Simulation summary

compound & case & functional & result \\
\hline
Zn substituting for Si at the (011) twin boundary in C54 TiSi2 & most stable site, one solute atom per 1.13 nm², with a the shortest axis and c the longest & r²SCAN & nearest Si neighbor distance of the Zn solute 2.33 Å; nearest Ti neighbor distance of the Zn solute 2.54 Å; net Bader charge of the Zn solute -0.24 e; Voronoi volume V_V of solute Zn 14.4 Å³ \\
substitutional Zn on Ni sites at the (110) twin boundary of MnP-type NiSi & ground-state solute position, one solute per 0.68 nm² of boundary & r²SCAN & nearest Si neighbor distance of the Zn solute 2.41 Å; nearest Ni neighbor distance of the Zn solute 2.57 Å; net Bader charge of the Zn solute 0.21 e; Voronoi volume V_V of solute Zn 12.9 Å³ \\